{"formula": "Mg5CdO6", "sg": "P-3m1", "xc": "r2SCAN meta-GGA", "volume [Å3/atom]": 9.9}
{"formula": "CoNi3Ga4Ge4", "sg": "I-42m", "xc": "HSE06 hybrid DFT", "volume [Å3/atom]": 14.3}